Task: estimate the DFT (LDA) result for ordered Ta0.625Nb0.375N (space group Amm2, no. 38) (remark: doubtful: it includes the strain energy of another functional's geometry).
Answer: E_f -1.51 eV per atom

Q: What does DFT-r2SCAN give for PdNi5Te3Se5 (space group Cm, no. 8)?
A: The E_f is -0.31 eV per atom.

Q: What does SCAN give for Rb4KH5 (space group R-3m) (remark: doubtful: it includes the strain energy of another functional's geometry)?
A: The E_f is -0.27 eV per atom.

Task: estimate the SOGGA11 result for intermetallic CoNi4Al3 (space group Cmmm, no. 65) (remark: doubtful: it includes the strain energy of another functional's geometry).
Answer: E_f -0.44 eV per atom

Q: What does WC give for CaBSi (space group P-6m2, no. 187) (remark: doubtful: it includes the strain energy of another functional's geometry)?
A: The E_f is -0.40 eV per atom.

Q: What does SOGGA give for Ga5AlP4Sb2 (space group Cm, no. 8)?
A: The E_f is -0.19 eV per atom.

Q: What does TM give for rubidium potassium platinum telluride (RbKPtTe2) (space group Imm2, no. 44) (remark: doubtful: it includes the strain energy of another functional's geometry)?
A: The E_f is -0.80 eV per atom.

Q: What does DFT-PBEsol give for intermetallic IrCo9 (space group P-6m2, no. 187)?
A: The E_f is 0.05 eV per atom.

Q: What does MACE-MPA-0 (machine-learned potential) give for intermetallic Y2Rh2Zn (space group C2/c, no. 15)?
A: The E_f is -0.76 eV per atom.

Task: estimate the RPA@r2SCAN result for Al4SnSiSe2 (space group I-4, no. 82).
Answer: E_f -0.40 eV per atom

Task: estimate the DFT-HSE06 result for Rh4As4TeSe3 (space group R3, no. 146).
Answer: E_f -0.77 eV per atom

Q: What does DFT-HSE06 give for PtPd4Cu4 (space group I4/mmm) (remark: doubtful: it includes the strain energy of another functional's geometry)?
A: The E_f is -0.16 eV per atom.

Task: estimate the DFT-r2SCAN result for BaSr2Fe2SnO9 (space group P-3m1, no. 164).
Answer: E_f -2.29 eV per atom

Q: What does DFT-r2SCAN give for yttrium nickel phosphide (YNiP2) (space group I-4m2, no. 119)?
A: The E_f is -1.16 eV per atom.

Q: What does WC give for Ga2SnTe (space group I-42d) (remark: doubtful: it includes the strain energy of another functional's geometry)?
A: The E_f is -0.12 eV per atom.

Q: What does DFT-r2SCAN give for scandium sulfide (Sc5S6) (space group C2/m, no. 12)?
A: The E_f is -2.25 eV per atom.

Q: What does DFT-HSE06 give for intermetallic AgCuNiSn (space group R-3m, no. 166) (remark: doubtful: it includes the strain energy of another functional's geometry)?
A: The E_f is -0.03 eV per atom.

Q: What does r2SCAN+D3(BJ)-ATM give for zirconium tin telluride (ZrSnTe4) (space group P2/m, no. 10)?
A: The E_f is -0.57 eV per atom.

Task: estimate the rev-vdW-DF2 result for a sheet of TiMoS4 (space group Cm) (1 layer).
Answer: E_f -1.08 eV per atom

Q: What does PET-MAD-S 1.6 (machine-learned potential) give for francium selenide (Fr2Se) (space group Fm-3m, no. 225)?
A: The E_f is -1.09 eV per atom.

Q: What does MS-B86bl give for a 2D form of HfPtSe3Te (space group C2/m, no. 12) (1L) (remark: doubtful: it includes the strain energy of another functional's geometry)?
A: The E_f is -0.74 eV per atom.

Task: estimate the SevenNet-0 (machine-learned potential) result for intermetallic VCr3Rh20 (space group Fmm2, no. 42).
Answer: E_f -0.11 eV per atom

Q: What does DFT-HSE06 give for intermetallic BaSc4Al5 (space group P4/mmm, no. 123) (remark: doubtful: it includes the strain energy of another functional's geometry)?
A: The E_f is -0.39 eV per atom.

Q: What does rMS-RPBEl give for Sn2SbSe4 (space group Fdd2, no. 43) (remark: doubtful: it includes the strain energy of another functional's geometry)?
A: The E_f is -0.22 eV per atom.